Calculated properties

Formula	Space group	Method	Result
MnPt7Si2	I4/mmm, no. 139	r2SCAN	density of states at the Fermi level with spin-orbit coupling 0.40 per eV per atom; cohesive energy per atom with spin-orbit coupling (SOC) 5.50 eV/atom
ScTaRu2	Pmma, no. 51	r2SCAN	free-carrier plasma frequency 3.92 eV; square root of the mean-square Fermi velocity 6.51 ×10⁵ m/s; resistivity–mean free path product (ρλ) 21.6 ×10⁻¹⁶ Ω m²; min. plasma freq. 3.38 eV; max. plasma freq. 4.31 eV; ρ × λ (best axis) 18.2 ×10⁻¹⁶ Ω m²